Calculated properties

| Crystal | Symmetry | Case | Method | Remark | Electron affinity (EA) [eV] | measured |
|---|---|---|---|---|---|---|
| BiSbSe3 | Pnma | (100) surface, 5.8 Å film | WC | - | 4.44 | - |
| CdZn$_3$O$_4$(010) surface | Cm | slab thickness = 5.0 Å | GGA-PBEsol | - | 4.64 | - |
| corundum-type In$_2$O$_3$(0001) surface | R$\bar{3}$c | slab thickness = 7.4 Å | LDA | - | 5.67 | In2O3 (Ia-3): electron affinity 4.5 eV |
| Ba$_2$Si(111) surface | Fm$\bar{3}$m | slab thickness = 9.3 Å | HSE | - | 1.69 | - |
| PbSnSTe | Pmmn | (100) surface, 4.4 Å film | GGA-PBE | - | 3.45 | - |
| InGaSb$_2$(11$\bar{2}$0) surface | P3m1 | slab thickness = 6.7 Å | GGA-PBEsol | - | 4.45 | - |
| InSb$_3$Se$_3$Te$_3$ | - | 2D sheet | LAK | doubtful | 4.59 | - |
| Ga$_2$Al$_3$AsSb$_4$(100) surface | Imm2 | slab thickness = 8.7 Å | LDA | - | 4.22 | - |
| C | Fd-3m | (111) surface, 6.2 Å film, hydrogen-capped | PW91 | - | 1.00 | - |
| CaCN$_2$(11$\bar{2}$0) surface | R$\bar{3}$m | slab thickness = 5.6 Å | GGA-PBE | - | 1.70 | - |
| Cs$_2$FI(11$\bar{2}$0) surface | R$\bar{3}$m | slab thickness = 7.2 Å | HSE06@PBE | - | 1.47 | - |
| CdZn$_2$S$_2$Se(100) surface | I$\bar{4}$m2 | slab thickness = 9.9 Å | LDA | - | 4.27 | - |
| Zn5SSe2Te2 | R3m | (11-20) surface, 6.2 Å film | LDA | - | 3.89 | - |
| SnBiSbTe$_4$ | - | neutral point defect Bi$_{\mathrm{Sb}}$ in a sheet, supercell size: 28 atoms | GGA-PBEsol | - | 4.33 | - |
| SiSn | Imm2 | (010) surface, 8.4 Å film, hydrogen-capped | BLYP | - | 3.64 | - |
| CdHgS$_2$(11$\bar{2}$0) surface | R3m | slab thickness = 8.3 Å | HSE06@PBE | - | 4.39 | - |